Simulation summary

Task: estimate the DFT-HSE06 result for the Si_{Al}-Zn_{Al} associate in alpha-Al₂O₃ (charge +1, spin 1/2, about C1 symmetry, nucleus: O with 3 Al at 1.86 to 1.95 Å and 1 Zn at 2.07 Å, with the most spin).
Answer: Np↑ − Np↓ in the atom's PAW sphere 0.176 electrons

Task: estimate the TASK result for interstitial O near the interface of orthorhombic Hf0.5Zr0.5O2(100) on amorphous Al2O3 (0.6 Å into the orthorhombic Hf0.5Zr0.5O2 from interface 1, bonded to 1 Hf + 1 O + 1 Zr at charge 0, bonded to 2 Al + 1 Hf + 1 Zr at charge -2) (remark: one site in one model; shallow levels aren't counted; the defect moves or rebonds away from this site; its depth differs with its charge).
Answer: most stable charge state for EF at the valence band maximum of orthorhombic Hf₀.₅Zr₀.₅O₂ 0.00 e and most stable charge state for EF at the conduction band minimum of orthorhombic Hf₀.₅Zr₀.₅O₂ -2 e

Task: estimate the LAK on r²SCAN geometries result for the O atom (of those within 4 Å) whose 1s level changes most at an O vacancy holding one H (charge -1; with two electrons trapped on metals) in amorphous InGaZnO_x (In/Ga/Zn molar ratio 1/2/1) (remark: such values missed their lab check; a learned potential made the glass; some sites may ionize in a larger cell; some sites aren't minima in HSE06; some sites include a lasting rearrangement of the glass; most sites are probably less stable than at charge +1).
Answer: mean magnitude of the nuclear quadrupole coupling constant C_Q of ¹⁷O over the 4 sites bonded to 1 In, 1 Ga and 1 Zn 3.62 MHz

Q: What does DFT-r2SCAN give for interstitial H near the interface of monoclinic ZrO2(001) on amorphous SiO2 (0.4 Å into the amorphous SiO2 from interface 1, bonded to 1 O at charge +1, bonded to 2 Zr at charge -1) (remark: one site in one model; its depth differs with its charge; the same calculation in HSE06 missed its lab check)?
A: The trap level Et(+1/-1) above EV of monoclinic ZrO₂ is 3.47 eV.

Task: estimate the rev-vdW-DF2 result for an ordered monolayer of the alkyne C10H18 (R-C≡CH → RCC* + ½ H2, R = octyl) on clean Ni(111) (4.81 molecules per nm², 1 per cell) (remark: not checked against measurements; uncertain by about 0.2 μB).
Answer: m_spin(coated FM slab) − m_spin(uncoated FM slab) -1.4 μB per molecule

Q: What does DD-PBE0 on HSE06 geometries give for Al on Si's site next to Hf on Si's site in alpha-quartz SiO2 (P3221) (charge 0, spin 1/2, about C1 symmetry, nucleus: Si with 4 O at 1.60 to 1.62 Å, 5.46 Å from the atom with the most spin) (remark: HSE06, which gave the structure, may spread the hole too far)?
A: The Voronoi spin population of the atom is 0.000 electrons.

Q: What does PBE0-D3(BJ)/SMD//B3LYP-D4 give for the aqueous cleavage of the Al-O bond of Al(OH)F(H2O)-OAl(OH)2(H2O) (a cluster model of Al2O3) by HF (3 further explicit waters, etchant at 1 mol/L, a path on which the metal first binds the new group) (remark: this method missed its lab check; the change with temperature is unreliable; the metal has fewer neighbors than in many solids, so may react far more easily than its film; the metal may hold too few waters; ωB97M-V's barriers on metals are below measured ones; forms with a further bridge, which can be much lower, were left out)?
A: The common logarithm of the transition-state theory (TST) rate per bond per second in 1 molar etchant at 80 °C is 5.7.

Task: estimate the r²SCAN-D4/SMD//B3LYP-D4 with no outer waters and a literature proton hydration energy result for the aqueous half-reaction [TiF(H2O)5]³⁺ + e⁻ ⇌ [TiF(H2O)5]²⁺ (remark: the same calculation in ωB97M-V/SMD missed its lab check; the method's mean absolute error on like measurements is 0.26 V).
Answer: E°_red (vs. SHE) 1.23 V